First-principles data

Compound & Symmetry & System & Method & Remark & Result \\
\hline
SnMgGe2O7 & C2 & S incorporated on the O sublattice (site 3 of 4), 14.3% S substitution & r2SCAN+D3(BJ)-ATM & - & theoretical widest DOS gap near the Fermi level E_F 2.824 eV; theoretical E_gap (HOMO-LUMO) 2.824 eV \\
La2GaN3 & C2/c & (001) surface, 17.8 Å film & r2SCAN+D3(BJ)-ATM+SOC & - & CBM depth below vacuum 2.05 eV \\
KFrCl2 & R-3m & Ba incorporated on the K sublattice, 1 in every 7 substituted & DFT (PBEsol) & doubtful: the moment doesn't fit the electron count, so bands are partly filled on this k-mesh & net magnetic moment of the simulation cell (spin only) 0.750 μB; highest spin magnetic moment among all atomic sites 0.077 μB \\
BiSc2SbTe6 & - & Br incorporated on the Te sublattice (site 1 of 6) in a sheet, 1 in every 12 substituted & DFT-LDA & doubtful & net magnetic moment of the simulation cell (spin only) 0.297 μB; highest spin magnetic moment among all atomic sites 0.049 μB \\
SnZrS3Se & Cm & 2D sheet, thickness of 2 layers & rev-vdW-DF2 & doubtful: the smearing may have much effect on the result & CBM depth below vacuum 6.35 eV \\
Cu4Au5Ge(110) slab & P4/mmm & film thickness 8.8 Å & BEEF-vdW & doubtful & mean density of states in a window of roughly ±0.2 eV centred on E_F 0.335 states/eV per atom \\
Au4Al3 & I4/mmm & neutral C interstitial, 35-atom cell & DFT (PBEsol) & - & mean density of states in a window of roughly ±0.4 eV centred on E_F 0.232 states/eV per atom \\
AlAuNb(11-20) slab & P-6m2 & film thickness 6.6 Å & HSE06 hybrid DFT & doubtful: it includes the strain energy of another functional's geometry & E_surf 1.86 J/m^2 \\
Mg2EuGe2 & Fmmm & - & BEEF-vdW & - & net spin moment 1.42 μ_B/atom \\
SrCF(010) slab & C2/m & film thickness 4.1 Å & SevenNet-0 (machine-learned potential) & - & E_surf 0.48 J/m^2 \\
TaZrC2 & R-3m & neutral C vacancy defect (next to 6 Ta), 32 atoms/cell & HSE03 & - & mean density of states in a window of roughly ±0.4 eV centred on E_F 0.233 states/eV per atom \\
AlAuV4C2 & P-6m2 & neutral C vacancy defect, 32 atoms/cell & HSE06 hybrid DFT & - & mean density of states in a window of roughly ±0.4 eV centred on E_F 0.449 states/eV per atom \\